Simulation summary

MACE-MPA-0 (machine-learned potential) run on NbPt4 [I4/m] (remark: without LO-TO splitting) finished: top zone-centre optical mode = 150 cm-1